DFT results

Task: estimate the Boltzmann equation in PET-MAD, on a structure that the potential relaxed and DFT didn't result for Ca2Ti3O8 (C2/m) (temperature: 300).
Answer: orientationally averaged κph at T = 300 K from the BTE with MLIP force constants 3.47 W m-1 K-1, lattice thermal conductivity along the most conductive direction at 300 K from the Boltzmann transport equation with a machine-learned potential 3.93 W m-1 K-1, min. principal κL (300 K, BTE, MLIP) 2.74 W m-1 K-1, κL,max/κL,min at 300 K (MLIP, BTE) 1.43, mean phonon thermal conductivity κph at 300 K for isotopically pure material (Boltzmann transport, machine-learned force field) 3.48 W m-1 K-1 and phonon ⟨Γ/ω⟩ at 300 K (MLIP, BTE) 6.30 %

Task: estimate the Boltzmann equation in PET-MAD, on a structure that the potential relaxed and DFT didn't result for GaRhF6 (R-3) (temperature: 300).
Answer: orientationally averaged κph at T = 300 K from the BTE with MLIP force constants 16.37 W m-1 K-1, lattice thermal conductivity along the most conductive direction at 300 K from the Boltzmann transport equation with a machine-learned potential 20.21 W m-1 K-1, min. principal κL (300 K, BTE, MLIP) 14.45 W m-1 K-1, κL,max/κL,min at 300 K (MLIP, BTE) 1.40, mean phonon thermal conductivity κph at 300 K for isotopically pure material (Boltzmann transport, machine-learned force field) 16.40 W m-1 K-1 and phonon ⟨Γ/ω⟩ at 300 K (MLIP, BTE) 1.80 %

Task: estimate the Boltzmann equation in PET-MAD, on a structure that the potential relaxed and DFT didn't result for HfGeTe4 (Cmc21) (temperature: 300).
Answer: orientationally averaged κph at T = 300 K from the BTE with MLIP force constants 2.57 W m-1 K-1, mean phonon thermal conductivity κph at 300 K for isotopically pure material (Boltzmann transport, machine-learned force field) 2.61 W m-1 K-1, phonon ⟨Γ/ω⟩ at 300 K (MLIP, BTE) 1.27 %, coherence (tunnelling) conductivity normalised to total κL at 300 K (BTE, MLIP force constants) 1.45 %, 4ph share of the total scattering rate of heat-carrying phonons at 300 K (phonon BTE with an ML potential) 5.3 % and phonon MFP at 50% of cumulative κL at 300 K from the Boltzmann transport equation with an MLIP 32.5 nm

Task: estimate the Boltzmann equation in PET-MAD, on a structure that the potential relaxed and DFT didn't result for NaInSn2 (P212121) (temperature: 300).
Answer: orientationally averaged κph at T = 300 K from the BTE with MLIP force constants 0.74 W m-1 K-1, lattice thermal conductivity along the most conductive direction at 300 K from the Boltzmann transport equation with a machine-learned potential 0.89 W m-1 K-1, min. principal κL (300 K, BTE, MLIP) 0.64 W m-1 K-1, κL,max/κL,min at 300 K (MLIP, BTE) 1.39, mean phonon thermal conductivity κph at 300 K for isotopically pure material (Boltzmann transport, machine-learned force field) 0.74 W m-1 K-1 and phonon ⟨Γ/ω⟩ at 300 K (MLIP, BTE) 4.47 %